Simulation summary

monoclinic TaMo3Se6Te2 (Cm) by r²SCAN+D3(BJ) → avg. NN distance at the Ta site (6 neighbors) 2.660 angstrom
monoclinic TaWS2Se2 (Pm) by r²SCAN+D3(BJ) → avg. NN distance at the Ta site (6 neighbors) 2.537 angstrom
monoclinic Hf2TiTaO8 (C2/m) by DFT-r2SCAN → avg. NN distance at the Ta site (6 neighbors) 1.992 angstrom
monoclinic Ta2As2P (Cm) by DFT-r2SCAN → avg. NN distance at the Ta site (6 neighbors) 2.574 angstrom
monoclinic TaZrW2C4 (P2/m) by DFT-r2SCAN → avg. NN distance at the Ta site (6 neighbors) 2.237 angstrom
WTa3S7Te (Pm) by r²SCAN+rVV10 → avg. NN distance at the Ta site (6 neighbors) 2.486 angstrom
monoclinic TaSn3S6Se2 (Pm) by rev-vdW-DF2 → avg. NN distance at the Ta site (6 neighbors) 2.527 angstrom
monoclinic Ba2Ta3O8 (C2/m) by DFT-r2SCAN → avg. NN distance at the Ta site (6 neighbors) 2.072 angstrom
monoclinic TaPdTe4 (Cm) by r²SCAN+rVV10 → avg. NN distance at the Ta site (6 neighbors) 2.785 angstrom
In3GaTa4O16 (C2) by DFT-HSE06 → avg. NN distance at the Ta site (6 neighbors) 1.999 angstrom